formula & symmetry & system & functional & calculated band gap [eV] \\
\hline
NiVSi & Pnma & (010) surface, d$_{slab}$ = 3.5 Å & DFT-r2SCAN & 0.00 \\